First-principles data

* Co4 Cu4 Ru1 (No. 139): r2SCAN meta-GGA E_f 0.17 eV per atom
* Mg2C (Fm-3m), -2.25% biaxial strain in the (001) plane: GGA-PBEsol volume 12.7 Å3/atom